First-principles data

Formula, Symmetry, Case, Method, Remark, Result, experiment
Ir₂NiGe₄, -, "(001) film, thickness: approx. 11 Å, indexing: ordered cell, substitution: Ru for outermost Ir", HISS, -, electronic density of states near the Fermi level (within about 0.2 eV) 0.379 states/eV per atom, -
WMo₂Ru₃(112̄0) surface, "P6̄m2, #187", 6.9 Å thick film, r2SCAN, -, surface energy 2.88 J m⁻², -
Ga₅N₂As₂Sb, "R3m, #160", "germanium-for-arsenic substitution (site 1 of 2), 1-in-8 replacement", PBEsol, "doubtful: the moment doesn't fit the electron count, so bands are partly filled on this k-mesh", net magnetic moment of the simulation cell (spin only) 0.559 μ_B; largest local spin magnetic moment μ_spin 0.095 μ_B, -
CaNiCN, -, "(100) film, around 9 Å in thickness, indices relative to the ordered structure's axes", MS-B86bl, -, calculated E_gap 0.00 eV, -
W₂MoVO₈(010) surface, "Cmm2, #35", 3.4 Å thick film, r2SCAN, doubtful, electronic density of states near the Fermi level (within about 0.2 eV) 0.487 states/eV per atom; spin polarization P close to the Fermi level -22.73 %; largest local spin magnetic moment μ_spin 1.979 μ_B, -
Y₄Ag₄SeS₃Te₄, "Cm, #8", -, r2SCAN, -, density ρ 5.844 g/cm^3; avg. NN distance rNN 2.772 Å; unit-cell parameter a 23.62 Å; b-axis lattice constant 4.534 Å; c 7.864 Å; conventional-cell β 96.34 deg, -
Au₃Zn, "P6̄m2, #187", -, HSEsol, -, electronic density of states near the Fermi level (within about 0.2 eV) 0.279 states/eV per atom; ⟨vF⟩ 10.97 10⁵ m/s, -
Ba₄AgAuO₄F₂, "C2/m, #12", -, mBJ, doubtful, electron effective mass 1.00 m_e, -
LiRhSe₂, "P3̄m1, #164", "neutral argon interstitial, cell size N_atoms = 36", r2SCAN, -, onset energy of strong light absorption (abs. coeff. 10/μm) 1.125 eV; optical reflectance for 589 nm light 43.58 %; extinction coefficient κ (λ = 589 nm) 1.993; refractive index at 193 nm 2.082, -
CsBr(101̄0) surface, "P6₃/mmc, #194", 12.9 Å thick film, HSE06, -, ionization energy 5.50 eV, CsBr (Pm-3m): ionisation energy = 7.29 eV (photoelectric threshold)
Fr₂TaOCl₅, "I4mm, #107", "tellurium-for-chlorine substitution (site 2 of 2), 1-in-20 replacement", HSE06, -, calculated largest spacing between adjacent energy levels near the Fermi level 1.745 eV; calculated occupied-unoccupied gap 1.745 eV; net magnetic moment of the simulation cell (spin only) 1 μ_B; largest local spin magnetic moment μ_spin 0.535 μ_B, -
Ga₈Te₃Se₄S, "P1, #1", "bismuth-for-tellurium substitution (site 1 of 3), 1-in-6 replacement", r2SCAN-L, doubtful: it includes the strain energy of another functional's geometry, substitution energy E_sub 1.45 eV, -
Pt₂NiCu₉(0001) surface, "P3̄m1, #164", 6.3 Å thick film, SevenNet-0 (machine-learned potential), -, surface energy 1.36 J m⁻², -
Rb₂AsSnH, "P2₁/m, #11", -, HSE06, -, density ρ 3.787 g/cm^3; avg. NN distance rNN 2.420 Å; unit-cell parameter a 7.020 Å; b-axis lattice constant 4.180 Å; c 11.18 Å; conventional-cell β 102.2 deg, -
CaBi, "P4/mmm, #123", "neutral bismuth interstitial, cell size N_atoms = 32", r2SCAN, -, maximum change in position of a host atom 0.968 Å, -
BiSbOS2, Cmme, "N substituting for S (4-fold site), 1 in 12", rVV10, doubtful, substitution energy E_sub 3.14 eV, -
IrGeP, Pmn21, "neutral Ge-on-Ir antisite, 24-atom cell", HSE06, -, calculated occupied-unoccupied gap 0.000 eV, -
Hf8CN4, R-3m, "Zr substituting for Hf (3-fold site), 1 in 32", BEEF-vdW, -, electronic density of states near the Fermi level (within about 0.4 eV) 0.440 states/eV per atom, -
TaSi₂, "P3₂12, #153", "palladium-for-silicon substitution, 1-in-18 replacement", r2SCAN, -, unit-cell parameter a 4.789 Å; c 6.607 Å; average distance from the dopant site to its 14 nearest neighbors 2.852 Å; relative variation of the volume per atom 1.236 %, -
In₂Ga₄TeS₃Se₂, "Cm, #8", -, rev-vdW-DF2, -, electron effective mass 0.21 m_e, -
Sr₂Ir₄SnSb₃, "P4̄m2, #115", -, HSE12s, -, electronic density of states near the Fermi level (within about 0.4 eV) 0.399 states/eV per atom, -
Sr₄Pd₅Zn₃, "P6̄m2, #187", "copper-for-palladium substitution (site 2 of 4), 1-in-15 replacement", r2SCAN+rVV10, -, electronic density of states near the Fermi level (within about 0.4 eV) 0.396 states/eV per atom, -
MgBeSi₂P₄, "I4̄, #82", -, r2SCAN, -, C33 138.0 GPa; C44 67.57 GPa; ν (Hill average) 0.255; vL (polycrystal) 8.182 km/s; transverse acoustic velocity vT in polycrystalline form 4.694 km/s; Debye temperature from elastic wave velocities 584.6 K, -
RbLaW₂O₈, "C2/m, #12", "chlorine-for-oxygen substitution (site 4 of 5), 1-in-16 replacement", PBEsol, doubtful: two programs disagree under PBEsol, largest local spin magnetic moment μ_spin 0.322 μ_B, -